Calculated properties

At the r²SCAN level, Ta₃MgS₆ (P6₃22) shows a volume of 18.8 Å³ per atom.

According to r²SCAN+U, CrAgLi₂Cl₆ (R3) has a volume of 20.3 Å³ per atom.

At the r²SCAN level, Sn₄Pd₄Sc₃ (Immm) shows a volume of 20.1 Å³ per atom.

According to r²SCAN, CuPdCaP₂ (I4̄m2) has a volume of 16.1 Å³ per atom.

According to r²SCAN+U, Sr2UF8 (C2/m) has a volume of 13.8 Å³ per atom.

According to r²SCAN+U+rVV10, Rb2LiNiCl6 (P-3m1) has a volume of 23.7 Å³ per atom.

According to r²SCAN+rVV10, Ba3SeS2 (C2/c) has a volume of 33.8 Å³ per atom.

According to r²SCAN, Ga₂MnTi₈ (Immm) has a volume of 16.2 Å³ per atom.